Simulation summary

trigonal Ta$_{2}$N [P$\bar{3}$m1, #164]; LAK (remark: not checked against measurements); Fermi surface area (both spin channels included): 31.7 Å⁻²; mean Fermi velocity v$_{F}$: 8.14 ×10⁵ m/s; DOS at E$_{F}$: 0.364 states/(eV atom)
surface step cyclo[CH$_{2}$CH$_{2}$CH$_{2}$CH$_{2}$CH$_{2}$]* → cyclo[CH$_{2}$CH$_{2}$CH$_{2}$CH$_{2}$CH]* + H* on the Ru/Si-terminated CsCl-type RuSi(110) surface; harmonic transition-state theory on r2SCAN+rVV10//rev-vdW-DF2 (remark: the same calculation in rev-vdW-DF2 missed its lab check on barriers); log10 k$_{fwd}$ (s⁻¹) at 200 °C: 1.8; log10 k$_{fwd}$ (s⁻¹) at 300 °C: 3.7; log10 k$_{fwd}$ (s⁻¹) at 400 °C: 5.0; lg(k$_{rev}$/s⁻¹) at 300 °C, site-normalised, unit coverages: 9.0; log₁₀ of the surface reaction probability per collision from the gas phase at 300 °C: -7.0
tetragonal TaMo$_{2}$B$_{2}$ [P4/mbm, #127], at the r2SCAN equilibrium geometry; HSE06 + Boltzmann transport with a constant mean free path (remark: the same calculation in r2SCAN missed its lab check); ordinary R$_{H}$ at 295 K (H ∥ a, low-field limit, negative if electron-like): -1.91 ×10⁻¹⁰ m³/C; ordinary weak-field Hall coefficient at 295 K with the field along the c axis (negative for electron-like carriers): -2.64 ×10⁻¹⁰ m³/C; orientationally averaged weak-field ordinary Hall coefficient at 295 K: -2.15 ×10⁻¹⁰ m³/C
the reaction CH2OH* → CHOH* + H* on Mo(110); rev-vdW-DF2 (remark: this method missed its lab check); E$_{a}$ from the adsorbed reactant: 0.62 eV
reaction Ni(CH3N(CH2)CH2CH(CH3)O)(dmap)* → Ni(dmap)* + CH3N(CH2)CH2CH(CH3)O* on Ni-terminated δ-Ni2Si(100) (axes b < a < c), dmap: 1-dimethylamino-2-propoxide; harmonic transition-state theory on rev-vdW-DF2 (remark: this method missed its lab check on barriers; the saddle has no imaginary mode on a rigid slab); log10 k$_{fwd}$ (s⁻¹) at 200 °C: 5.0; log10 k$_{fwd}$ (s⁻¹) at 300 °C: 6.5; log10 k$_{fwd}$ (s⁻¹) at 400 °C: 7.5; lg(k$_{rev}$/s⁻¹) at 300 °C, site-normalised, unit coverages: -1.2
CH$_{2}$CN(a) → CHCN(a) + H(a) on the Al-terminated (100) face of RuAl; rev-vdW-DF2; C-H bond length in the transition state (breaking bond): 1.53 Å; magnitude of the imaginary frequency at the transition state in the rigid-slab approximation: 1238 cm^-1; net QTAIM charge on the adsorbate in the transition state: -1.47 e; zero-point vibrational energy correction to the forward reaction barrier: -0.19 eV
clean TiN(100) surface, surface Ti atom (bonded to 5 N, and to O of the adsorbate; 0.5 Å above the adsorbate-free surface's top heavy atom) beside reacted N2O (split into N2 (on Ti) and O (on Ti)), θ = 0.86 nm⁻²; RPBE ΔSCF on r2SCAN+rVV10 geometries (remark: its lab check passed, but had no case like this; other products may be lower); ΔBE(Ti 2p3/2) vs. the substrate peak: 0.28 eV
hydroxylated α-cristobalite SiO$_{2}$(101) with 4.9 single silanols per nm², etch step (*O)3SiH + H2O(g) → (*O)2SiH(OH) + *OH (H2O breaking the Si-O back bond), periodic surface cell, 1.63 nm² in area; transition-state theory on rev-vdW-DF2//r2SCAN+rVV10 (remark: r2SCAN+rVV10 missed its lab check on barriers); log10 of the rate per empty site in s⁻¹ for gas-phase reactant at 1 Torr crossing the barrier at 25 °C: -17.2; log10 of the rate per empty site in s⁻¹ for gas-phase reactant at 1 Torr crossing the barrier at 250 °C: -9.0; log10 of the rate per empty site in s⁻¹ for gas-phase reactant at 1 Torr crossing the barrier at 600 °C: -4.4; log10 of the rate constant (s⁻¹) from the adsorbed state at 25 °C: -16.5; log10 of the rate constant (s⁻¹) from the adsorbed state at 250 °C: -4.3; log10 of the rate constant (s⁻¹) from the adsorbed state at 600 °C: 2.2
hydroxylated monoclinic ZrO2(-111), with 4.5 bridging OH per nm², reaction O-H* + MoCp2H2 → O-MoH(C5H5)2* + H2 (MoCp2H2 = bis(cyclopentadienyl)dihydridomolybdenum), 1.33 nm² cell; ωB97M-V//r2SCAN+rVV10 (remark: r2SCAN+rVV10 missed its lab check on barriers); apparent barrier (transition state vs. separated reactants): 1.09 eV
3C-SiC [F-43m], Ta on Si's site, charge +1; DFT (PBEsol) (remark: from a small supercell, whose images affect the defect strongly); isotropic on-site force constant of Ta: 33.0 eV/Å²
cubic Au [Fm$\bar{3}$m, #225], Sb solute–vacancy exchange jump into a neighboring Au site, 2.92 Å hop along (0, 0.5, 0.5) in fractional coordinates; r2SCAN + a wind-force scattering model (remark: this method missed its lab check); electron-wind coefficient K = Z*$_{wind}$ ρ for current along the jump (negative for a push along the electron flow): -492 micro-ohm cm
amorphous HfO2 with 6.7 OH per nm², reaction O-[C3H9Si]* + HfCp2Cl2 → O-Hf(C5H5)2Cl* + [C3H9Si]Cl (HfCp2Cl2 = dichlorobis(cyclopentadienyl)hafnium) at a full inhibitor layer of (dimethylamino)trimethylsilane (bound by SiMe3(NMe2) + H* → SiC3H9* + C2H7N; 2.5 per nm²), less one molecule per cell,, 1.19 nm² cell; r2SCAN+rVV10 (remark: one patch of a glass that a learned potential made); d$_{TS}$(Si–Cl), reacting atoms: 2.27 Å; d$_{TS}$(Hf–O), reacting atoms: 2.17 Å; d$_{TS}$(Si–O), reacting atoms: 2.14 Å; d$_{TS}$(Hf–Cl), reacting atoms: 2.68 Å
sapphire (Al$_{2}$O$_{3}$), C-Ca pair ($\mathrm{C_{Al}}$–$\mathrm{Ca_{Al}}$), C1-symmetric defect with net charge -2; HSE06 at r2SCAN's lattice; shortest C–O bond length at the defect: 1.300 Å
titanium impurity at the CSL Σ9 (114)[1$\bar{1}$0] symmetric tilt boundary in fcc copper, areal solute density 1/1.08 nm⁻²; DFT (PBEsol) (remark: the same calculation in r2SCAN missed its lab check); segregation energy at the preferred site with respect to the substitutional position in bulk Cu (negative = exothermic): -0.41 eV
h-BN-like AlN with 4.17% B substitution on the cation sublattice, layers constrained to be planar, in-plane lattice fixed to that of wurtzite (0001) at 0% biaxial strain, one Al$_{46}$B$_{2}$N$_{48}$ special quasirandom structure; r2SCAN+rVV10 (remark: not checked against measurements); a-axis lattice constant: 3.082 Å; lattice constant c: 4.484 Å
perovskite BaTiO3, (001) film at -3% biaxial strain, space group P4mm, pseudocubic axes a ≤ b, single domain at 0 K and fixed strain; DFT-LDA (remark: the same calculation in r2SCAN+rVV10 missed its lab check; the cell is polar, so this may be a frozen ferroelectric's response); relative permittivity normal to the film between −1 and +1 MV/cm: 21.9; induced polarization along the film normal at E = 1 MV/cm (stiffer bias polarity): 1.83 μC/cm²; energy stored per unit volume at a through-thickness field of 1 MV/cm of the stiffer polarity: 0.91 J/cm³
single Nb adatom on 1 ML pseudomorphic Nb/Ta(110); transition-state theory on RPBE with r2SCAN+rVV10's prefactor (remark: not checked against measurements; functionals disagree on its spin; the added element's arrangement is assumed); single-path hopping rate in the most favourable direction at 25 °C: 4.1e+07 s⁻¹; single-path hopping rate in the most favourable direction at 100 °C: 3.6e+08 s⁻¹; single-path hopping rate in the most favourable direction at 250 °C: 4.2e+09 s⁻¹; single-path hopping rate in the most favourable direction at 400 °C: 1.7e+10 s⁻¹
InGaZnO$_{4}$ (amorphous, quench rate = 3 K/ps), O atom (bonded to 1 In, 1 Ga and 1 Zn at 1.83 to 2.08 Å), undefected host, quenched structure no. 7; r2SCAN meta-GGA (remark: such values missed their lab check; a learned potential made the glass); electric quadrupole coupling constant C_Q of the O-17 nucleus: 5.78 MHz; η (EFG): 0.31
a-BN with sp² hybridization, one He atom, at the bottleneck of one simulation cell, within a ring of 6 B and 6 N, centered 1.81 Å from the nearest atom of the unperturbed glass, shortest contact He···N 2.02 Å; transition-state theory on r2SCAN+rVV10 (remark: not checked against measurements; the glass is a bond-switching model; uncertain by an order of magnitude or more; a real film may be far more permeable); base-10 logarithm of the gas permeability of that cell in mol/(m·s·Pa) at 25 °C in the dilute limit: -41.8; base-10 logarithm of the gas permeability of that cell in mol/(m·s·Pa) at 200 °C in the dilute limit: -31.4; base-10 logarithm of the gas permeability of that cell in mol/(m·s·Pa) at 400 °C in the dilute limit: -26.1
unsupported (101) slab of rutile TiO$_{2}$ (space group P42/mnm) containing 6 cation layers, 7 adsorbed H$_{2}$O per face in a 2×1 cell (50 Å²); r2SCAN+rVV10 (remark: not checked against measurements); surface stress f along the 9.17 Å cell axis (f > 0 for tension): -0.49 N/m; τ$_{⊥}$ (surface stress normal to the 9.17 Å cell edge, tension positive): -0.62 N/m; absolute value of the shear surface stress τ$_{xy}$ with x parallel to the 9.17 Å lattice vector: 0.22 N/m
NH$_{2}$(a) + O(a) → NH(a) + OH(a) on Mo$_{3}$Si(110) (Si-terminated); harmonic transition-state theory on rev-vdW-DF2 (remark: this method missed its lab check on barriers); lg(k$_{rev}$/s⁻¹) at 300 °C, site-normalised, unit coverages: 9.5
cubic OsAl [Pm$\bar{3}$m, #221], nitrogen trapped by the osmium vacancy, N coordinated by 2 Al and 3 Os; PBEsol on rescaled r2SCAN geometries (remark: not checked against measurements); E$_{b}$ of interstitial N to the vacancy (no ZPE, E$_{b}$ > 0 for attraction): 0.61 eV; energy released when the vacancy captures an interstitial N atom (positive if exothermic, with r²SCAN zero-point correction): 0.61 eV
Sr⁺ production in the gas phase through e⁻ + SrS → Sr⁺ + S + 2e⁻; PBE0-D3(BJ)//ωB97X-D3(BJ) (remark: not checked against measurements); thermochemical threshold E$_{th}$(0 K): 9.28 eV
gallium zinc oxide (amorphous, 1 Ga per 2 Zn), O atom (neighbours Ga at 1.82 Å (which has 4 O), Zn at 1.93 Å (4 O), Zn at 1.93 Å (4 O); 3.33 Å from the defect) at an O vacancy holding one H (charge +1; as H on metal; the missing O was bonded to 1 Ga and 3 Zn; nearest metals Ga at 1.8 Å, Zn at 1.9 Å, Zn at 2.4 Å, Zn at 3.0 Å and Zn at 3.2 Å); HSE06 on r2SCAN geometries (remark: such values missed their lab check; a learned potential made the glass; the sign means little, as η is near 1); electric quadrupole coupling constant C_Q of the O-17 nucleus: 4.62 MHz; η (EFG): 0.99
the reaction H2O2* → 2 OH* on Ni(111); rev-vdW-DF2 (remark: this method missed its lab check; the saddle is mainly another motion than the bond's breaking); E$_{a}$ from the adsorbed reactant: 0.05 eV; saddle-point energy with respect to the gaseous reactant: -0.51 eV
bare tungsten(110), reaction [S]* + Mo(NMe2)4 → NMe2* + [S]Mo(NMe2)3* (Mo(NMe2)4 = tetrakis(dimethylamido)molybdenum) at a full inhibitor layer of butanethiol (bound by BuSH → C4H9* + S* + ½ H2; 2.7 per nm²), less one molecule per cell,, lateral cell area 1.48 nm², under 10 Pa of gas; transition-state theory on r2SCAN+rVV10 (remark: not checked against measurements; from a constrained structure, not a true saddle; the top may be a constrained point on the way into the layer; with estimated vibrations); log10 of the prefactor of the reaction from the adsorbed state in s⁻¹ at 250 °C: 9.0; log10 of the forward rate constant from the adsorbed state (s⁻¹) at 250 °C: 0.8
SiO2 on Si(001) (model 2), Si atom (bonded to 3 O at 1.62 to 1.64 Å and 1 Si at 2.43 Å; 1.3 Å from the defect's centre; 2.9 Å into the amorphous SiO2 from the interface) at an O vacancy (charge 0; 3.9 Å into the amorphous SiO2 from the interface) in a stack; HSE06 hybrid DFT (remark: one small model of the interface); ground-state intrinsic atomic orbital (IAO) charge on the silicon atom: 1.40 e
gaseous PO2H⁻, doublet, anion of: hydridodioxophosphorus; ωB97X-D3(BJ); Hirshfeld charge on P: 0.09 e; Hirshfeld net atomic charge on each oxygen: -0.51 e; Hirshfeld charge on H: -0.07 e; Hirshfeld spin population on the P atom: 0.55; spin population (Hirshfeld) of each oxygen atom: 0.17; Hirshfeld spin population on the H atom: 0.11
one additional N atom incorporated in an amorphous TiSi matrix, in one cell, at the highest saddle of the easiest endless path, with nearby atoms Si 1.77, Ti 2.00, Ti 2.04, Ti 2.16, Ti 2.34 Å away; r2SCAN meta-GGA (remark: a learned potential made the glass); AIM charge of N: -1.93 e; estimated partial volume per N atom: 4.8 Å³; maximum host-atom displacement d$_{max}$ (found for silicon): 0.60 Å
hexagonal Ti [P6$_{3}$/mmc, #194], under [0001] uniaxial tensile stress; DFT (PBEsol) (remark: in r2SCAN the structure is unstable, or nearly so, even before it's strained; sensitive to the electronic smearing); true stress σ at a tensile strain of 42.5%: 25.8 GPa; true stress σ at a tensile strain of 45%: 25.8 GPa; true stress σ at a tensile strain of 47.5%: 25.7 GPa; true stress σ at a tensile strain of 50%: 25.4 GPa; true stress σ at a tensile strain of 52.5%: 25.0 GPa
Mo atom dissolved interstitially in amorphous Nb$_{2}$O$_{5}$, charge +2, Fermi level at the gap centre, ⟨lowest-energy site⟩ averaged over the simulation cells; r2SCAN meta-GGA (remark: not checked against measurements; a learned potential made the glass); formation energy with μ_Mo = E(bulk Mo): -1.66 eV; solution energy relative to an isolated Mo atom: -7.27 eV
Si(001)-(2×1):H surface, apart from the reacting sites, reaction H* + Cl* → HCl(g) (recombinative desorption) at the two atoms of one dimer (Si-H and Ge-Cl), slab model with a 2.36 nm² lateral cell; RPBE//r2SCAN+rVV10 (remark: r2SCAN+rVV10 missed its lab check on barriers; no saddle was found); barrier height: 1.91 eV